DFT results

Crystal  Space group  Case  Functional  Remark  Result
tetragonal In5Hf2(100) surface  P4/mbm  10.2 Å film  TASK  -  WF 3.50 eV
monoclinic Al5NAs4  Cm  -  PBEsol  -  direction-averaged hole mass mh (harmonic mean) 0.414 m_0; Voigt–Reuss–Hill shear modulus 43.89 GPa; Hill-averaged Young's modulus 111.9 GPa; Voigt-Reuss-Hill Poisson ratio ν_VRH 0.275; polycrystalline longitudinal sound velocity 6.103 km/s
tetragonal Ni4ZrP2  P4_2/mnm  Nb substituting for Zr (NbZr), 1 in 4  r²SCAN  doubtful: the average over energy may be far from the value at the Fermi level itself, and can even change the other way  DOS within ~0.4 eV of EF 0.681 states/eV per atom
TaSn2  I4/mcm  (101) surface, 4.3 Å film  HSE06  -  calculated bandgap 0.00 eV
hexagonal Hf2N2Se(11-20) surface  P6_3/mmc  7.2 Å film  HISS  -  ionization potential (IP) 6.93 eV
monoclinic W3Ta4Ti4(110) surface  C2/m  4.5 Å film  HSE06  -  DOS within ~0.2 eV of EF 0.908 states/eV per atom
LaAu6  C2/c  (100) surface, 7.7 Å film  HSE06  doubtful  DOS within ~0.2 eV of EF 0.224 states/eV per atom
orthorhombic AgBaO2  Cmmm  -  r²SCAN  -  V/N 16.7 Å³ per atom
monoclinic TiRbSe2  C2/c  -  PBEsol  -  net magnetic moment μ 0.25 Bohr magnetons per atom
monoclinic NbTaSnO6(010) surface  Cm  7.7 Å film  HSE06  -  ionization potential (IP) 6.85 eV
monoclinic ZrScSr2O6  P2_1/c  -  HISS  -  calculated bandgap 0.00 eV
orthorhombic ZnAu5Pd6  Immm  Pt substituting for Au (PtAu) (site 2 of 3), 10% Pt  HSEsol  -  DOS within ~0.4 eV of EF 0.417 states/eV per atom
Sn2S3Se  Cm  sheet, 1 layer  PBEsol+D3  -  calculated Eg^dir 1.216 eV
Rh3Ni2  I4/mmm  neutral Rh vacancy (next to 4 Ni and 8 Rh), 25-atom cell  PBEsol  doubtful: the cells may be in different spin or electronic states, so their differences needn't come from the stated change  DOS within ~0.4 eV of EF 1.736 states/eV per atom
Pb4S2SeTe  R-3m  (10-10) surface, 3.7 Å film  SOGGA  doubtful: it includes the strain energy of another functional's geometry  surface energy 0.49 J/m^2
BiGaO3  R-3  N substituting for O, 1 in 24  MACE-MPA-0 (machine-learned potential)  -  substitution energy E_sub 4.19 eV
hexagonal Sn6GeO8  P6_3mc  neutral O vacancy defect (VO) (site 3 of 4), 30-atom cell, from the pure elements  LDA  doubtful: it includes the strain energy of another functional's geometry  formation enthalpy 4.12 eV
monoclinic B5As3Sb2(100) surface  C2  7.8 Å film  HISS  doubtful: it includes the strain energy of another functional's geometry  surface energy 1.93 J/m^2
orthorhombic Sr2OTe(110) surface  Cmcm  12.2 Å film  SCAN  -  conduction band minimum below the vacuum level 2.36 eV
triclinic Al2GaAs2Sb  P1  neutral Ga-on-As antisite (GaAs) (site 2 of 4), 48-atom cell, from the pure elements  r²SCAN  doubtful  formation enthalpy 2.58 eV
Sc4S3  Cmmm  Se substituting for S (site 1 of 2), 1 in 12  r²SCAN  -  substitution energy E_sub 0.78 eV
B-type Lu2O3  -  S substituting for O (SO) (site 2 of 5), 1 in 18  SevenNet-l3i5 (machine-learned potential)  -  substitution energy E_sub 4.10 eV
orthorhombic GaIn3N2As2  Amm2  neutral N-on-As antisite (NAs), 32-atom cell  HSE06  -  DOS within ~0.4 eV of EF 0.078 states/eV per atom
orthorhombic Mn2Sc2SiGe  Pmn2_1  -  HSE06  not the ground state  V/N 17.8 Å³ per atom